(001) Ti3B4 surface (No. 71) by r²SCAN => specific surface energy 2.32 J/m²